Calculated properties

crystal & system & method & remark & quadrupole coupling C_Q of ¹⁷O [MHz] \\
\hline
a-In–Ga–Zn–O with cation ratio In:Ga:Zn = 1:3:6 & O atom (bonded to 1 In and 3 Zn; 2.78 Å from the defect) at an O vacancy holding one H (charge +1; as H on metal; the missing O was bonded to 1 Ga and 3 Zn; nearest metals Ga at 1.8 Å, Zn at 2.0 Å, Zn at 2.3 Å, Zn at 2.8 Å and Ga at 3.4 Å) & HSE06 on r2SCAN geometries & such values missed their lab check; a learned potential made the glass & 1.58 \\